Calculated properties

crystal	system	theory	remark	result
amorphous Al2O3 with 7.2 OH per nm²	MoO2Cl2 adsorbed on a full inhibitor layer of methanethiol (bound by MeSH + OH* → CH3S* + H2O; 4.5 per nm²), less one molecule per cell,, 1.11 nm² cell	r2SCAN+rVV10	one patch of a glass that a learned potential made; the slab has a lower form	nearest-neighbour distance from the molecule's O to surface H 1.62 Å; nearest-neighbour distance from the molecule's Mo to inhibitor S 2.55 Å; z(Mo, precursor) − z(top heavy atom, undisturbed layer) -0.3 Å; net Bader charge on the adsorbed molecule -0.31 e
NH₂/NH-terminated amorphous Si₃N₄ (4.3 NH₂/nm², 4.3 NH/nm²)	MoO2Cl2 adsorbed on a full inhibitor layer of HCOOH (bound by HCOOH + NH2* → CHO2* + NH3; 4.3 per nm²), less one molecule per cell,, slab cell with a surface area of 1.16 nm²	r2SCAN+rVV10	one patch of a glass that a learned potential made; the slab has a lower form	nearest-neighbour distance from the molecule's O to surface H 2.12 Å; nearest-neighbour distance from the molecule's Cl to surface H 2.37 Å; nearest-neighbour distance from the molecule's Mo to inhibitor O 2.21 Å; z(Mo, precursor) − z(top heavy atom, undisturbed layer) -0.1 Å; net Bader charge on the adsorbed molecule -0.11 e